First-principles data

A Cl<sub>S</sub> center in ordered ZnS<sub>0.25</sub>Se<sub>0.75</sub> in P-43m (1 in 4) was studied in DFT (LDA) (remark: doubtful: it includes the strain energy of another functional's geometry), where its substitution energy equals 1.54 eV.
A (001)-oriented surface of potassium gold sulfide KAuS<sub>3</sub> in C2/c (10.3 Å film) was studied in HISS, where its computed energy band gap equals 3.31 eV.
NaLa2TlSeS3 in Pm was studied in DFT-r2SCAN, where its average volume per atom equals 28.6 Å³ per atom.
A V<sub>Pt</sub><sup>×</sup> center (8-fold site) in yttrium hafnium platinum silicide Y<sub>2</sub>HfPt<sub>3</sub>Si<sub>4</sub> in P-4m2 (30-atom cell) was studied in r²SCAN+SOC, where its D(E) averaged from about 0.4 eV below to about 0.4 eV above E<sub>F</sub> equals 0.340 states/eV per atom.